amorphous WO3 with 4.1 OH per nm² (a model of tungsten's native oxide), reaction O-H* + MoCl5 → O-MoCl4* + HCl at a full inhibitor layer of (dimethylamino)trimethylsilane (bound by SiMe3(NMe2) + H* → SiC3H9* + C2H7N; 2.7 per nm²), less one molecule per cell,, 1.46 nm² cell
functional: r2SCAN+rVV10
remark: not checked against measurements; a product has no bond to the surface, and might desorb; a surface atom is drawn up, over an unknown barrier; may be too low, as electrons probably enter the slab's coarsely sampled conduction band; one patch of a glass that a learned potential made
reaction energy to the adsorbed products, relative to the separated reactants: -0.37 eV
reaction energy including product desorption, relative to the separated reactants: 0.02 eV

Cl-covered Si(001)-2×1 with rebonded SB steps, reaction SiH2(g) + Cl* → SiH2Cl* (insertion in a surface bond) at a surface Si atom that is rebonded to a step, 4.73 nm² cell
functional: RPBE//r2SCAN+rVV10
remark: not checked against measurements; a structure isn't fully relaxed; other bonds change too; the product isn't quite the equation's
overall reaction energy, from the separated reactants to the product: -0.70 eV

surface reaction CH3NCH2(ads) + O(ads) → CH3NCH(ads) + OH(ads) on Mo(111)
functional: optB88-vdW//rev-vdW-DF2
remark: not checked against measurements
ΔrE for separately adsorbed species: 0.57 eV

decomposition of surface-bound cyclo[C(C(C)(CH3))CCC(CH2)CHCH] to adsorbed cyclo[C(C(C)(CH3))CCC(CH)CHCH] and adsorbed H over Ru(0001)
functional: r2SCAN+rVV10//rev-vdW-DF2
remark: not checked against measurements
ΔrE for separately adsorbed species: 0.37 eV

surface reaction RhH(PF3)3_ads → RhH(PF3)2_ads + PF3_ads over Rh(111)
functional: rev-vdW-DF2
remark: this method puts whole depositions too far uphill; a bond is so stretched that an adsorbate may be little more than its pieces; a ligand is bound by another atom than usual
ΔrE for separately adsorbed species: -0.58 eV

bond-breaking step BH3* → BH2* + H* on fluorine-precovered iridium (111), 13.6 F nm⁻², slab area 1.03 × 10⁻¹⁴ cm² per cell
functional: optB88-vdW//rev-vdW-DF2
remark: not checked against measurements
ΔrE for separately adsorbed species: -0.83 eV

amorphous SiO2 with 4.1 OH per nm², reaction O-H* + HfCp(NMe2)3 → O-Hf(C5H5)(NMe2)2* + HNMe2 (HfCp(NMe2)3 = (cyclopentadienyl)tris(dimethylamido)hafnium) at a full inhibitor layer of 1,2,4-triazole (bound by triazole + OH* → C2H2N3* + H2O; 3.4 per nm²), 1.45 nm² cell
functional: rev-vdW-DF2//r2SCAN+rVV10
remark: not checked against measurements; one patch of a glass that a learned potential made; the slab has a lower form
reaction energy including product desorption, relative to the separated reactants: 0.06 eV

amorphous HfO2 with 6.7 OH per 100 Å² of surface, reaction O-H* + Ru(EtCp)2 → O-Ru(EtCp)* + EtCpH (Ru(EtCp)2 = bis(ethylcyclopentadienyl)ruthenium) at a full inhibitor layer of aniline (bound by aniline + OH* → C6H6N* + H2O; 4.2 per nm²), less one molecule per cell,, 1.19 nm² of surface per supercell
functional: rev-vdW-DF2//r2SCAN+rVV10
remark: not checked against measurements; one patch of a glass that a learned potential made
reaction energy to the adsorbed products, relative to the separated reactants: 0.95 eV
reaction energy including product desorption, relative to the separated reactants: 1.68 eV

W (110), bare, reaction HfCp(NMe2)3 → C11H22HfN3* + H* (by C-H scission; HfCp(NMe2)3 = (cyclopentadienyl)tris(dimethylamido)hafnium) at a full inhibitor layer of butanethiol (bound by BuSH → C4H9* + S* + ½ H2; 2.7 per nm²), 1.48 nm² of surface per supercell
functional: optB88-vdW//r2SCAN+rVV10
remark: not checked against measurements; the inhibitors move aside, over an unknown barrier
reaction energy to the adsorbed products, relative to the separated reactants: -0.56 eV

bare TiN(100), reaction Mo(NtBu)2(NMe2)2 → Mo(NtBu)2(NMe2)* + NMe2* (Mo(NtBu)2(NMe2)2 = bis(tert-butylimido)bis(dimethylamido)molybdenum) at a full inhibitor layer of butanal (bound by butanal → C4H7O* + ½ H2; 5.6 per nm²), less one molecule per cell,, 1.78 nm² cell
functional: optB88-vdW//r2SCAN+rVV10
remark: not checked against measurements; a product has no bond to the surface, and might desorb
reaction energy to the adsorbed products, relative to the separated reactants: 0.11 eV

amorphous Si3N4, surface groups: 4.3 NH2/nm² + 4.3 NH/nm², reaction [C6H5S]* + Ru(tmm)(CO)3 → [C6H5S]Ru(tmm)(CO)2* + CO (Ru(tmm)(CO)3 = tricarbonyl(trimethylenemethane)ruthenium) at a full inhibitor layer of benzenethiol (bound by PhSH + NH2* → C6H5S* + NH3; 3.4 per nm²), 1.16 nm² of surface per supercell
functional: rev-vdW-DF2//r2SCAN+rVV10
remark: not checked against measurements; its edge-sharing tetrahedra may be unusually reactive; one patch of a glass that a learned potential made; the slab has a lower form
reaction energy to the adsorbed products, relative to the separated reactants: 2.24 eV
reaction energy including product desorption, relative to the separated reactants: 2.25 eV

the reaction Co(CH2CCH2)(CO)* → Co(CH2CCH2)* + CO* on Co(0001)
functional: r2SCAN+rVV10//rev-vdW-DF2
remark: this method puts whole depositions too far uphill
ΔrE for separately adsorbed species: 0.00 eV

the reaction cyclo[C(CCH)CHCHCHCH]* → cyclo[C(CCH)CCHCHCH]* + H* on Al/Ir-terminated IrAl(110)
functional: rev-vdW-DF2
remark: not checked against measurements
ΔrE for separately adsorbed species: -0.10 eV

splitting of chemisorbed SiClF2 into adsorbed SiF2 and a chlorine adatom on Si-terminated Mo5Si3(110)
functional: r2SCAN+rVV10//rev-vdW-DF2
remark: not checked against measurements
ΔrE for separately adsorbed species: -0.63 eV

Cu (111), bare, reaction Hf(NEtMe)4 → Hf(NEtMe)3* + NEtMe* (Hf(NEtMe)4 = tetrakis(ethylmethylamido)hafnium) at a full inhibitor layer of ethanol (bound by EtOH → C2H5O* + ½ H2; 4.7 per nm²), 1.48 nm² of surface per supercell
functional: optB88-vdW//r2SCAN+rVV10
remark: not checked against measurements; a product has no bond to the surface, and might desorb; includes a rearrangement of the surface; the inhibitors move aside, over an unknown barrier
reaction energy to the adsorbed products, relative to the separated reactants: -1.13 eV

the reaction Mo(NH2)(CO)* → Mo(NH2)* + CO* on Mo/N-terminated β-Mo2N(001)
functional: rev-vdW-DF2
remark: this method puts whole depositions too far uphill
ΔrE for separately adsorbed species: 0.35 eV